With LDA, we obtain for CaMgSn2O6 (R3) (remark: doubtful) a harmonic average of the effective mass of holes over crystal directions of 3.076 mₑ.

Calculations on Cu2SnS2Se (Cmc2_1) with GGA-PBEsol yield a lowest optical phonon frequency at Γ (imaginary shown as negative) of 42.55 cm-1, an average lattice thermal conductivity at room temperature of 5.425 W m-1 K-1 and a κ_l,avg (300 K, no isotope scattering) of 5.509 W m-1 K-1.